First-principles data

* ferroelectric orthorhombic hafnium oxide, Hf vacancy defect, in its lowest form at each charge: HSE06 (remark: a doubtful state; an unsure charge correction; not checked against measurements) relaxation volume for q = -4, E_F at the VBM 11.3 Å^3, relaxation volume for q = -4, E_F at the CBM 5.7 Å^3
* 4H-silicon carbide (P63mc), complex of F incorporated on the C sublattice and interstitial F, in its lowest form at each charge: DD-r2SCAN (remark: not checked against measurements) relaxation volume for q = +2, E_F at the VBM 9.9 Å^3, relaxation volume for q = +2, E_F at the CBM 10.9 Å^3, slope of defect formation energy vs. (001) biaxial tensile strain, charge state +2, Fermi level at VBM -349 meV/%, dE_f/dε for uniaxial stress ∥ [100] (ε > 0 in tension, q = +2, E_F = E_VBM, min. over orientations) -185 meV/%, max. dE_f/dε over orientations (uniaxial stress ∥ [100], tensile ε > 0, q = +2, E_F = E_VBM) -48 meV/%
* diamond cubic silicon (Fd-3m), substitutional Pt impurity, in its lowest form at each charge: r²SCAN (remark: the spin is unsure) relaxation volume for q = -1, E_F at the VBM -1.8 Å^3, relaxation volume for q = -1, E_F at the CBM 1.1 Å^3, minimum dE_f/dε over defect orientations for biaxial tensile strain in the (001) plane, q = -1, E_F at the VBM -104 meV/%, upper bound over defect orientations of the formation energy change per unit tensile biaxial strain in the (001) plane, charge -1, Fermi level at VBM 73 meV/%, dE_f/dε for uniaxial stress ∥ [110] (ε > 0 in tension, q = -1, E_F = E_VBM, min. over orientations) -95 meV/%, max. dE_f/dε over orientations (uniaxial stress ∥ [110], tensile ε > 0, q = -1, E_F = E_VBM) 34 meV/%